Simulation summary

Cs3NaS2 (Ibam) was studied in Boltzmann equation in r2SCAN+rVV10, where its relative coherence contribution to the lattice thermal conductivity at 300 K (BTE, r2SCAN) equals 19.58 %, its κ<sub>L</sub>,max/κ<sub>L</sub>,min at 300 K (r2SCAN, BTE) equals 1.82, its lowest principal lattice thermal conductivity at 300 K from the phonon Boltzmann equation with r2SCAN force constants equals 0.51 W/m-K, its average phonon linewidth-to-frequency ratio at 300 K from the Boltzmann transport equation with r2SCAN equals 5.18 % and its direction-averaged lattice contribution to the thermal conductivity at 300 K from Boltzmann transport theory at the r2SCAN level equals 0.67 W/m-K.
Within Boltzmann equation in r2SCAN, K2NaInAs2 (Ibam) is found to have a relative coherence contribution to the lattice thermal conductivity at 300 K (BTE, r2SCAN) of 8.34 %, a κ<sub>L</sub>,max/κ<sub>L</sub>,min at 300 K (r2SCAN, BTE) of 1.70, a lowest principal lattice thermal conductivity at 300 K from the phonon Boltzmann equation with r2SCAN force constants of 1.07 W/m-K, an average phonon linewidth-to-frequency ratio at 300 K from the Boltzmann transport equation with r2SCAN of 2.41 % and an average lattice thermal conductivity at 300 K (r2SCAN) of 1.5 W/m-K.
Within Boltzmann equation in r2SCAN+rVV10, MgSb<sub>4</sub>Te<sub>7</sub> (P-3m1, no. 164) is found to have a relative coherence contribution to the lattice thermal conductivity at 300 K (BTE, r2SCAN) of 15.29 %, an average phonon linewidth-to-frequency ratio at 300 K from the Boltzmann transport equation with r2SCAN of 3.55 % and a direction-averaged lattice contribution to the thermal conductivity at 300 K from Boltzmann transport theory at the r2SCAN level of 1.25 W/m-K.
CoTa2O6 (P42/mnm) was studied in Boltzmann equation in r2SCAN, where its relative coherence contribution to the lattice thermal conductivity at 300 K (BTE, r2SCAN) equals 10.00 % and its average phonon linewidth-to-frequency ratio at 300 K from the Boltzmann transport equation with r2SCAN equals 3.10 %.
Sm<sub>6</sub>Ge<sub>3</sub>Se<sub>14</sub> (P3, no. 143) was studied in Boltzmann equation in r2SCAN+rVV10, where its relative coherence contribution to the lattice thermal conductivity at 300 K (BTE, r2SCAN) equals 18.81 %, its r2SCAN+rVV10 anisotropy ratio (max/min) of the lattice thermal conductivity at 300 K equals 1.11, its lowest directional κ<sub>L</sub> at 300 K (r2SCAN+vdW) equals 1.14 W/m-K, its r2SCAN+vdW average phonon linewidth-to-frequency ratio at 300 K equals 2.1 % and its direction-averaged lattice contribution to the thermal conductivity at 300 K from Boltzmann transport theory at the r2SCAN level equals 1.19 W/m-K.
calcium ferrite-type CaAl<sub>2</sub>O<sub>4</sub> (Pnma, no. 62) was studied in Boltzmann equation in r2SCAN, where its relative coherence contribution to the lattice thermal conductivity at 300 K (BTE, r2SCAN) equals 5.39 %, its κ<sub>L</sub>,max/κ<sub>L</sub>,min at 300 K (r2SCAN, BTE) equals 2.29, its lowest principal lattice thermal conductivity at 300 K from the phonon Boltzmann equation with r2SCAN force constants equals 9.71 W/m-K, its average phonon linewidth-to-frequency ratio at 300 K from the Boltzmann transport equation with r2SCAN equals 1.01 % and its average lattice thermal conductivity at 300 K (r2SCAN) equals 14.17 W/m-K.
Within Boltzmann equation in r2SCAN, mullite-type Al<sub>5</sub>O<sub>6</sub>(BO<sub>3</sub>) is found to have a relative coherence contribution to the lattice thermal conductivity at 300 K (BTE, r2SCAN) of 7.64 %, a κ<sub>L</sub>,max/κ<sub>L</sub>,min at 300 K (r2SCAN, BTE) of 1.69, a lowest principal lattice thermal conductivity at 300 K from the phonon Boltzmann equation with r2SCAN force constants of 6.85 W/m-K, a mode-averaged phonon linewidth normalized by frequency at 300 K with the r2SCAN meta-GGA of 1.1 % and an average lattice thermal conductivity at 300 K (r2SCAN) of 9.24 W/m-K. When Al5O6(BO3) (Cmc21) is measured, the thermal conductivity is 4.96 W/(m K) (ceramic, 298 K, 99% dense).
chromium antimonate (CrSbO<sub>4</sub>) (I4<sub>1</sub>md, no. 109) was studied in Boltzmann equation in r2SCAN, where its relative coherence contribution to the lattice thermal conductivity at 300 K (BTE, r2SCAN) equals 1.34 % and its mode-averaged phonon linewidth normalized by frequency at 300 K with the r2SCAN meta-GGA equals 0.6 %.
InAlN<sub>2</sub> (Pna2<sub>1</sub>, no. 33) was studied in Boltzmann equation in r2SCAN, where its relative coherence contribution to the lattice thermal conductivity at 300 K (BTE, r2SCAN) equals 0.00 %, its κ<sub>L</sub>,max/κ<sub>L</sub>,min at 300 K (r2SCAN, BTE) equals 1.08, its lowest principal lattice thermal conductivity at 300 K from the phonon Boltzmann equation with r2SCAN force constants equals 49.74 W/m-K, its average phonon linewidth-to-frequency ratio at 300 K from the Boltzmann transport equation with r2SCAN equals 0.40 % and its average lattice thermal conductivity at 300 K (r2SCAN) equals 52.06 W/m-K.
Within Boltzmann equation in r2SCAN, orthorhombic lithium thioindate is found to have a relative coherence contribution to the lattice thermal conductivity at 300 K (BTE, r2SCAN) of 1.54 %, a κ<sub>L</sub>,max/κ<sub>L</sub>,min at 300 K (r2SCAN, BTE) of 1.22, a lowest directional κ<sub>L</sub> at 300 K (r2SCAN) of 5.95 W/m-K, an average phonon linewidth-to-frequency ratio at 300 K from the Boltzmann transport equation with r2SCAN of 1.19 % and a direction-averaged lattice contribution to the thermal conductivity at 300 K from Boltzmann transport theory at the r2SCAN level of 6.43 W/m-K. Experiment gives it a thermal conductivity of 0.076 W/(cm K).
Within Boltzmann equation in r2SCAN+rVV10, Cu<sub>2</sub>ZnSiTe<sub>4</sub> (I-42m, no. 121) is found to have a relative coherence contribution to the lattice thermal conductivity at 300 K (BTE, r2SCAN) of 1.11 %, a κ<sub>L</sub>,max/κ<sub>L</sub>,min at 300 K (r2SCAN, BTE) of 1.25, a lowest principal lattice thermal conductivity at 300 K from the phonon Boltzmann equation with r2SCAN force constants of 8.03 W/m-K, an average phonon linewidth-to-frequency ratio at 300 K from the Boltzmann transport equation with r2SCAN of 1.04 % and a direction-averaged lattice contribution to the thermal conductivity at 300 K from Boltzmann transport theory at the r2SCAN level of 9.36 W/m-K.
calcium stannate (CaSnO<sub>3</sub>) (Pnma, no. 62) was studied in Boltzmann equation in r2SCAN, where its relative coherence contribution to the lattice thermal conductivity at 300 K (BTE, r2SCAN) equals 7.86 %, its κ<sub>L</sub>,max/κ<sub>L</sub>,min at 300 K (r2SCAN, BTE) equals 1.07, its lowest principal lattice thermal conductivity at 300 K from the phonon Boltzmann equation with r2SCAN force constants equals 6.58 W/m-K, its mode-averaged phonon linewidth normalized by frequency at 300 K with the r2SCAN meta-GGA equals 2.0 % and its direction-averaged lattice contribution to the thermal conductivity at 300 K from Boltzmann transport theory at the r2SCAN level equals 6.86 W/m-K. Experiment gives it a thermal conductivity of 0.03 W/(cm K) (ceramic, 337.4 K, sample density 5.08 g/cm3, water absorption 0.57%, longitudinal heat flow).
CaZn<sub>2</sub>N<sub>2</sub> (P-3m1, no. 164) was studied in Boltzmann equation in r2SCAN, where its relative coherence contribution to the lattice thermal conductivity at 300 K (BTE, r2SCAN) equals 2.52 %, its κ<sub>L</sub>,max/κ<sub>L</sub>,min at 300 K (r2SCAN, BTE) equals 1.27, its lowest principal lattice thermal conductivity at 300 K from the phonon Boltzmann equation with r2SCAN force constants equals 8.15 W/m-K, its mode-averaged phonon linewidth normalized by frequency at 300 K with the r2SCAN meta-GGA equals 2.7 % and its average lattice thermal conductivity at 300 K (r2SCAN) equals 9.62 W/m-K.
HZO (HfZrO<sub>4</sub>) (P2<sub>1</sub>/c, no. 14) was studied in Boltzmann equation in r2SCAN, where its relative coherence contribution to the lattice thermal conductivity at 300 K (BTE, r2SCAN) equals 2.88 %, its κ<sub>L</sub>,max/κ<sub>L</sub>,min at 300 K (r2SCAN, BTE) equals 1.33, its lowest principal lattice thermal conductivity at 300 K from the phonon Boltzmann equation with r2SCAN force constants equals 12.85 W/m-K, its average phonon linewidth-to-frequency ratio at 300 K from the Boltzmann transport equation with r2SCAN equals 1.77 %, its direction-averaged lattice contribution to the thermal conductivity at 300 K from Boltzmann transport theory at the r2SCAN level equals 14.44 W/m-K and its direction-averaged κ<sub>L</sub> (r2SCAN, 300 K, 20 nm grains) equals 5.91 W/m-K.
Within Boltzmann equation in r2SCAN, Sr<sub>2</sub>Ga<sub>2</sub>O<sub>5</sub> (Pbca, no. 61) is found to have a relative coherence contribution to the lattice thermal conductivity at 300 K (BTE, r2SCAN) of 24.66 % and an average phonon linewidth-to-frequency ratio at 300 K from the Boltzmann transport equation with r2SCAN of 3.20 %.
Within Boltzmann equation in r2SCAN, gahnite (zinc aluminate) is found to have a relative coherence contribution to the lattice thermal conductivity at 300 K (BTE, r2SCAN) of 3.00 %, a κ<sub>L</sub>,max/κ<sub>L</sub>,min at 300 K (r2SCAN, BTE) of 1.00, a lowest principal lattice thermal conductivity at 300 K from the phonon Boltzmann equation with r2SCAN force constants of 29.18 W/m-K, an average phonon linewidth-to-frequency ratio at 300 K from the Boltzmann transport equation with r2SCAN of 0.80 % and an average lattice thermal conductivity at 300 K (r2SCAN) of 29.2 W/m-K. In experiments on it, the thermal conductivity is 27.3 W/(m K) (ceramic, 97.0% dense, xenon flash).
MgZn<sub>2</sub>N<sub>2</sub> (P-3m1, no. 164) was studied in Boltzmann equation in r2SCAN, where its relative coherence contribution to the lattice thermal conductivity at 300 K (BTE, r2SCAN) equals 13.98 %, its lattice thermal conductivity anisotropy κ<sub>max</sub>/κ<sub>min</sub> at 300 K (r2SCAN) equals 1.05, its lowest directional κ<sub>L</sub> at 300 K (r2SCAN) equals 3.60 W/m-K, its mode-averaged phonon linewidth normalized by frequency at 300 K with the r2SCAN meta-GGA equals 7.9 % and its direction-averaged lattice contribution to the thermal conductivity at 300 K from Boltzmann transport theory at the r2SCAN level equals 3.66 W/m-K.
Cu3NbTe2Se2 (Cmm2) was studied in Boltzmann equation in r2SCAN, where its relative coherence contribution to the lattice thermal conductivity at 300 K (BTE, r2SCAN) equals 0.92 %, its κ<sub>L</sub>,max/κ<sub>L</sub>,min at 300 K (r2SCAN, BTE) equals 1.08, its lowest principal lattice thermal conductivity at 300 K from the phonon Boltzmann equation with r2SCAN force constants equals 4.60 W/m-K, its average phonon linewidth-to-frequency ratio at 300 K from the Boltzmann transport equation with r2SCAN equals 1.37 % and its direction-averaged lattice contribution to the thermal conductivity at 300 K from Boltzmann transport theory at the r2SCAN level equals 4.83 W/m-K.
Within Boltzmann equation in r2SCAN, RbInTe<sub>2</sub> (I4/mcm, no. 140) is found to have a relative coherence contribution to the lattice thermal conductivity at 300 K (BTE, r2SCAN) of 5.88 %, a κ<sub>L</sub>,max/κ<sub>L</sub>,min at 300 K (r2SCAN, BTE) of 3.02, a lowest principal lattice thermal conductivity at 300 K from the phonon Boltzmann equation with r2SCAN force constants of 0.69 W/m-K, an average phonon linewidth-to-frequency ratio at 300 K from the Boltzmann transport equation with r2SCAN of 2.44 % and a direction-averaged lattice contribution to the thermal conductivity at 300 K from Boltzmann transport theory at the r2SCAN level of 1.16 W/m-K.
Cu2Al2Te3S (C2) was studied in Boltzmann equation in r2SCAN, where its relative coherence contribution to the lattice thermal conductivity at 300 K (BTE, r2SCAN) equals 0.88 %, its κ<sub>L</sub>,max/κ<sub>L</sub>,min at 300 K (r2SCAN, BTE) equals 1.22, its lowest principal lattice thermal conductivity at 300 K from the phonon Boltzmann equation with r2SCAN force constants equals 6.27 W/m-K, its average phonon linewidth-to-frequency ratio at 300 K from the Boltzmann transport equation with r2SCAN equals 1.94 % and its average lattice thermal conductivity at 300 K (r2SCAN) equals 7 W/m-K.
Within Boltzmann equation in r2SCAN, Ho<sub>6</sub>WO<sub>12</sub> (R-3, no. 148) is found to have a relative coherence contribution to the lattice thermal conductivity at 300 K (BTE, r2SCAN) of 10.95 %, a κ<sub>L</sub>,max/κ<sub>L</sub>,min at 300 K (r2SCAN, BTE) of 1.30, a lowest principal lattice thermal conductivity at 300 K from the phonon Boltzmann equation with r2SCAN force constants of 3.78 W/m-K, an average phonon linewidth-to-frequency ratio at 300 K from the Boltzmann transport equation with r2SCAN of 2.40 %, a direction-averaged lattice contribution to the thermal conductivity at 300 K from Boltzmann transport theory at the r2SCAN level of 4.16 W/m-K and a direction-averaged κ<sub>L</sub> (r2SCAN, 300 K, 20 nm grains) of 1.95 W/m-K.
double perovskite Gd<sub>2</sub>ZnTiO<sub>6</sub> was studied in Boltzmann equation in r2SCAN, where its relative coherence contribution to the lattice thermal conductivity at 300 K (BTE, r2SCAN) equals 13.92 % and its average phonon linewidth-to-frequency ratio at 300 K from the Boltzmann transport equation with r2SCAN equals 3.49 %.
KNdO2 (R-3m) was studied in Boltzmann equation in r2SCAN, where its relative coherence contribution to the lattice thermal conductivity at 300 K (BTE, r2SCAN) equals 2.53 %, its κ<sub>L</sub>,max/κ<sub>L</sub>,min at 300 K (r2SCAN, BTE) equals 2.51, its lowest principal lattice thermal conductivity at 300 K from the phonon Boltzmann equation with r2SCAN force constants equals 3.26 W/m-K, its average phonon linewidth-to-frequency ratio at 300 K from the Boltzmann transport equation with r2SCAN equals 2.58 % and its average lattice thermal conductivity at 300 K (r2SCAN) equals 6.53 W/m-K.
Within Boltzmann equation in r2SCAN, Mg2GaSbO6 (R3) is found to have a relative coherence contribution to the lattice thermal conductivity at 300 K (BTE, r2SCAN) of 2.28 %, a κ<sub>L</sub>,max/κ<sub>L</sub>,min at 300 K (r2SCAN, BTE) of 1.15, a lowest directional κ<sub>L</sub> at 300 K (r2SCAN) of 11.86 W/m-K, an average phonon linewidth-to-frequency ratio at 300 K from the Boltzmann transport equation with r2SCAN of 1.22 % and a direction-averaged lattice contribution to the thermal conductivity at 300 K from Boltzmann transport theory at the r2SCAN level of 12.45 W/m-K.